[DFT-PBEsol] CsHgCl3 (space group Pm-3m), on the lattice of CsPbCl3: N(E) within ~0.2 eV of EF = 0.178 states/eV per atom, VRH shear modulus G = 6.17 GPa, isotropic Young's modulus in the Voigt–Reuss–Hill (VRH) scheme = 15.54 GPa, stiffness matrix element C11 = 16.72 GPa, stiffness matrix element C12 = 7.82 GPa, polycrystalline Poisson's ratio ν (Hill average) = 0.260
[DFT-r2SCAN] Au2NiSn (space group #123): N(E) within ~0.2 eV of EF = 0.590 states/eV per atom, average Fermi velocity = 5.664 10⁵ m/s, VRH shear modulus G = 21.56 GPa, isotropic Young's modulus in the Voigt–Reuss–Hill (VRH) scheme = 61.50 GPa, stiffness matrix element C11 = 167.8 GPa, stiffness matrix element C12 = 130.4 GPa